Calculations on tetragonal PdRhAl4 in P4/mmm, #123 (superlattice, 1/1 stacking) with DFT-HSE06 yield a calculated band gap of 0.00 eV.

Calculations on trigonal ordered Mg0.5Cd0.5Te in P-3m1, #164 (superlattice, 1/1 stacking) with SG4 yield a calculated band gap of 0.00 eV.

Calculations on MgCd2Al in Cmcm with SG4 yield a calculated band gap of 0.00 eV.

Calculations on tetragonal ZrTiSi in P4/nmm, #129 (superlattice, 1/1 stacking) with DFT-HSE06 yield a calculated band gap of 0.00 eV.

Calculations on hexagonal Ir2SnPb in P-6m2, #187 with DFT-HSE06 yield a calculated band gap of 0.00 eV.

Calculations on SrCaPd2Ga in C2 (1 + 1 superlattice) with GAM yield a calculated band gap of 0.00 eV.

Calculations on trigonal Cd2Hg2SeTe3 in P3m1, #156 (superlattice, 2/2 stacking) with MN12-SX yield a calculated band gap of 0.44 eV.

With HSE12s, we obtain for rock-salt InSe a calculated band gap of 0.00 eV. In the lab, InSe (phase not stated) shows a band gap of 1.3 eV (298 K, direct, bulk).

Calculations on hexagonal HfZrCN in P-6m2, #187 (superlattice, 2/2 stacking) with DFT-HSE06 yield a calculated band gap of 0.00 eV.

With DFT-HSE06, we obtain for a 2D sheet of In2O (2L, θ = 180°, In aligned over a deeper In atom) a calculated band gap of 0.00 eV.

With DFT (LDA), we obtain for tetragonal Ti2Pt2CuPdAu2 in P-4m2, #115 (superlattice, 2/2 stacking) a calculated band gap of 0.00 eV.

With LAK, we obtain for tetragonal TiRh4Zn2Al in P4/mmm, #123 a calculated band gap of 0.00 eV.

Calculations on tetragonal RbKBa2P2 in P-4m2, #115 (superlattice, 1/1 stacking) with DFT-HSE06 yield a calculated band gap of 1.61 eV.

With DFT-HSE06, we obtain for monoclinic Cu4TiGeSe3S3 in Cm, #8 (superlattice, 1/1 stacking) a calculated band gap of 0.86 eV.

With DFT-r2SCAN, we obtain for Pd2B in I4/mcm a calculated band gap of 0.00 eV.

Calculations on monoclinic Nb2ZrTiSi4 in Pm, #6 with DFT (LDA) yield a calculated band gap of 0.00 eV.